{"compound": "CoCu", "space_group": "P6_3/mmc, #194", "method": "EAM (force field)", "bulk modulus K [GPa]": 134}
{"compound": "Mo3ReS8", "space_group": "Imm2, #44", "system": "under uniaxial strain of +0.75% in the [100] direction", "method": "PBE+D3(BJ)", "cell volume per atom [A^3/atom]": 17.2}
{"compound": "AuAgZn2", "space_group": "Fm-3m", "method": "MACE-MPA-0 (machine-learned potential)", "lowest zone-center optical phonon frequency (negative if imaginary) [1/cm]": 84.59}
{"compound": "ordered K0.5Na0.5Ta0.5Nb0.5O3", "space_group": "Pmmm, #47", "system": "under biaxial strain of -2.4% in the (100) plane", "method": "DFT (PBEsol)", "energy relative to the unstrained structure [meV atom⁻¹]": 24.83, "half-trace of the in-plane stress tensor (compression negative) [GPa]": -13.68}
{"compound": "WMoIrCu", "space_group": "Pmm2", "method": "DFT (PBE)", "remark": "doubtful: it includes the strain energy of another functional's geometry", "enthalpy of formation [eV/atom]": -0.01}
{"compound": "ZrSSe", "space_group": "R3m, #160", "method": "PBE+D3(BJ)", "electronic density of states near the Fermi level (within about 0.2 eV) [states/eV per atom]": 0.153, "average v_F [10⁵ m/s]": 1.796}
{"compound": "In3Al2GaSe6", "system": "sheet, +2.25% uniaxial strain along a shortest lattice vector, other dimensions held", "method": "HSE06@PBE", "remark": "doubtful", "electron affinity χ [eV]": 4.38}
{"compound": "tin(IV) bromide", "space_group": "P-43m, #215", "method": "rev-vdW-DF2", "ν_H": 0.230}